Computed values

CaTbFeCoSi₄ (P2₁/m)
functional: DFT (r2SCAN)
ρ: 5.37 g/cc
energy relative to competing phases: 32 meV atom⁻¹
DOS(EF): 0.35 per eV per atom

ordered ScAs₀.₅P₀.₅ (R3̄m)
functional: DFT (LDA)
ρ: 4.43 g/cc
energy relative to competing phases: 2 meV atom⁻¹
DOS(EF): 0.14 per eV per atom

MoOsB₂ (Imm2)
functional: DFT-PBEsol
ρ: 12.11 g/cc
energy relative to competing phases: 161 meV atom⁻¹
DOS(EF): 0.35 per eV per atom

YZrAs2 (Fd-3m)
functional: DFT (r2SCAN)
ρ: 6.16 g/cc
energy relative to competing phases: 26 meV atom⁻¹
atomisation energy per atom: 5.44 eV/atom
DOS(EF): 0.41 per eV per atom

RbScTe2 (P63/mmc)
functional: r2SCAN+rVV10
ρ: 4.74 g/cc
energy relative to competing phases: -54 meV atom⁻¹
atomisation energy per atom: 3.97 eV/atom

NbO-type MoN
functional: DFT (r2SCAN)
ρ: 7.98 g/cc
atomisation energy per atom: 5.65 eV/atom
DOS(EF): 0.384 per eV per atom
experiment: MoN (hexagonal): density 9.18 g/cm³ (theoretical (full) density)

InGaO3 (C2/c)
functional: DFT (r2SCAN)
ρ: 6.28 g/cc
atomisation energy per atom: 4.72 eV/atom

CdZn₃Be₄Se₈ (P4̄2m)
functional: DFT (r2SCAN)
ρ: 4.94 g/cc
energy relative to competing phases: 46 meV atom⁻¹
atomisation energy per atom: 3.39 eV/atom